Simulation summary

Task: estimate the HSE03 result for ZnMo6Si [Pm-3, No. 200].
Answer: volume 14.6 Å³/atom